Calculated properties

According to r2SCAN, Pb on Si's site in 3C-SiC (F-43m) has a Bader charge of the Pb atom (defect charge 0) of 1.17 e.
At the r2SCAN level, a Pb_Ga center in beta-gallium oxide (C2/m) (on the 4i site with 6 O neighbours at a mean 2.00 Å) shows a Bader charge of the Pb atom (defect charge +1) of 2.21 e, a Bader charge of the Pb atom (defect charge 0) of 1.76 e and a Bader charge of the Pb atom (defect charge -1) of 1.40 e.
At the r²SCAN+rVV10 level, a top Pb atom (originally bonded to 7 F) carrying 1 CH3 (the surface has 1 F fewer) on (111) surface of β-PbF₂ (1.35 nm² cell) shows a Bader charge of the Pb atom of 1.23 e, a total Bader charge of the ligands of -0.39 e, an outward displacement of the Pb atom of -0.46 Å, a length of the Pb atom's shortest bond to the surface of 2.41 Å and a number of the Pb atom's remaining bonds to the surface of 4.
At the r²SCAN+rVV10 level, a Pb_W center in 2H-tungsten disulfide (remark: this charge state isn't settled) shows a Bader charge of the Pb atom (defect charge 0) of 1.18 e.
At the r2SCAN level, a Pb_Ga center in indium gallium zinc oxide (R3m) shows a Bader charge of the Pb atom (defect charge +1) of 2.12 e.
At the r2SCAN level, Pb on Bi's site in Aurivillius-phase SrBi2Ta2O9 (Cmc21) shows a Bader charge of the Pb atom (defect charge -1) of 1.42 e.